First-principles data

PtPbBi [P2/m] by r2SCAN → bulk modulus B 75 GPa
hexagonal LaCu$_5$Sn [P6$_3$/mmc] by r2SCAN → average volume per atom 16.1 Å³/atom
(321)-oriented D8m pentamolybdenum trisilicide surface by r2SCAN → E$_{vac}$ − E$_F$ 4.39 eV
trigonal Mg$_2$Au$_3$Ga [P$\bar{3}$m1] by r2SCAN → bulk modulus B 97 GPa
A15 Mo$_3$Sn by the RPA on formation and cohesion (on r2SCAN's orbitals) → cohesive energy in the random-phase approximation 5.61 eV/atom
(10$\bar{1}$2)-oriented C14 YMg$_2$ surface by r2SCAN → E$_{vac}$ − E$_F$ 3.29 eV
(001)-oriented tetragonal ZrTa$_2$N surface [P4/nmm] by r2SCAN → E$_{vac}$ − E$_F$ 1.98 eV
orthorhombic Y$_2$Si [Pnma] by r2SCAN → theoretical energy gap 0.00 eV